Computed values

[r²SCAN ΔSCF on r²SCAN+rVV10 geometries] Ru(0001)-p(2×2)-O (θ = 1/4, hcp sites), Cl atom (bonded to Si, and to Ru of the surface) of intact adsorbed SiMe3Cl, adsorption density 0.99 nm⁻² (remark: not checked against measurements; at best metastable, as a reacted form is lower): core-level Cl 2p3/2 binding-energy shift (relative to Cl bonded to Si in gaseous SiMe3Cl, after adding the adsorbate-free surface's work function) = -0.52 eV, initial-state part of the Cl 2p3/2 shift (relative to Cl bonded to Si in gaseous SiMe3Cl, after adding the adsorbate-free surface's work function) = 1.90 eV, final-state (screening) part of the Cl 2p3/2 shift (relative to Cl bonded to Si in gaseous SiMe3Cl, after adding the adsorbate-free surface's work function) = -2.42 eV
[ωB97M-V/SMD//B3LYP-D4] reaction of OH⁻ with Ge(GeH3)3-H (a germanium cluster model) in water that breaks the Ge–H bond, 1 M etchant, +3 explicit H2O, direct reaction, no adduct formed (remark: this method missed its lab check; no saddle was found, so a constrained structure stands in for it): electronic energy of the first transition state relative to the separated reactants (Ge-O forms and Ge-H breaks) = 74.3 kJ/mol
[transition-state theory on rev-vdW-DF2//r²SCAN+rVV10] model SiOCH: methylated a-SiO2, 2.8 Si-CH3 nm⁻², 1.4 OH nm⁻², reaction Ru(chd)(CO)3 → Ru(chd)(CO)2* + CO (Ru(chd)(CO)3 = tricarbonyl(1,3-cyclohexadiene)ruthenium) at a full inhibitor layer of (dimethylamino)trimethylsilane (bound by SiMe3(NMe2) + H* → SiC3H9* + C2H7N; 0.7 per nm²), A = 1.45 nm², P = 10 Pa (remark: not checked against measurements; a product has no bond to the surface, and might desorb; one patch of a glass that a learned potential made; the slab may have a lower form; with estimated vibrations): base-10 logarithm of the reverse rate coefficient in s⁻¹ at 250 °C = 12.6
[PBEsol + Kubo-Greenwood] hexagonal Pd2Si [P-62m], random distribution of Pd on the Si sublattice, 5.8 defects per 100 lattice sites, i.e. 17% of the Si sublattice, static lattice, directionally averaged (remark: not checked against measurements; part may come from the host's own distortion; many defects may have changed form on relaxing): ρ0 = 81.9 uOhm cm, residual resistivity per unit defect concentration = 14 μΩ cm per % of sites
[transition-state theory on HSE06-D3(BJ)//r²SCAN+rVV10] hydroxylated (-111) surface of monoclinic ZrO2, with 4.5 bridging OH groups per nm², reaction C6H6N* + H* → aniline at a full inhibitor layer of aniline (bound by aniline + OH* → C6H6N* + H2O; 2.3 per nm²), 1.33 nm² of surface per supercell (remark: r2SCAN+rVV10 missed its lab check on layers' densities and losses): Arrhenius Ea,fwd at 250 °C = 0.22 eV, log10(kf/s⁻¹) at 250 °C = 10.5, base-10 logarithm of the reverse rate coefficient in s⁻¹ at 250 °C = 10.1, −kB d ln k_des/d(1/T) of the gaseous product at 250 °C = 1.80 eV, log10[k_des(product) (s⁻¹)] at 250 °C = 0.7
[DFT-PBEsol] Ga and Y co-doped wurtzite AlN (16.7% and 16.7% of cation sites, respectively), unstressed single-domain crystal, disorder represented by a single Al32Ga8Y8N48 quasirandom cell (remark: not checked against measurements): e33 piezoelectric coefficient = 1.76 C/m2, e31 piezoelectric coefficient = -0.66 C/m2, e15 piezoelectric coefficient = -0.40 C/m2, piezoelectric stress constant e31,f of a clamped thin film = -1.40 C/m2
[DFT-r2SCAN] interstitial Na in amorphous GeO2, q = +1, mean over supercells (remark: a learned potential made the glass): Bader charge of Na at the start of migration = 0.91 e, M_tot (initial state of migration) = 0 Bohr magnetons, distance between Na and the closest neighboring atom in the initial configuration for migration = 2.33 Å, E_strain(IS) of the amorphous host, migration = 0.43 eV
[ωB97X-D3(BJ)] gaseous InF3(PMe3), name: trifluoro(trimethylphosphine)indium: zero-point energy EZP = 3.278 eV